revTPSS run on vanadium aluminum carbide MAX phase (space group P6_3/mmc, no. 194), neutral Al vacancy, 32-atom supercell, referenced to the pure elements (remark: doubtful: it includes the strain energy of another functional's geometry) finished: defect formation energy = 3.3 eV
MACE-MPA-0 (machine-learned potential) run on zinc-blende GeSi, neutral H interstitial, Ge-rich limit, 54-atom supercell finished: defect formation energy = 1.0 eV